Formula & Case & Method & Remark & Energetically favoured defect charge q throughout the energy gap of single-layer MoS2 [e] \\
\hline
near-interface nitrogen vacancy in the hBN/monolayer MoS2 heterostructure & 1.8 Å into the h-BN from interface 1, at a site bonded to 3 B & r²SCAN+rVV10 & one site in one model; shallow levels aren't counted & 1 \\
an O dangling bond (backed by two Al) with added H near the interface of amorphous Al2O3 on monolayer MoS2 & 2.1 Å into the amorphous Al2O3 from interface 2 & r²SCAN+rVV10 & one site in one model; shallow levels aren't counted; a lower structure may be missing & 0.00 \\
interstitial H near the interface of amorphous HfO2 on monolayer MoS2 & 0.2 Å into the amorphous HfO2 from interface 1, bonded to 1 O at charge +1, bonded to 1 Hf at charge -1 & r²SCAN+rVV10 & one site in one model; shallow levels aren't counted & 1 \\
O dangling bond with a single Si back neighbor near the interface of an amorphous SiO2 film on monolayer MoS2 & 1.5 Å into the amorphous SiO2 from interface 1 & HISS & one site in one model; shallow levels aren't counted; a metastable neutral radical may be missing & -1 \\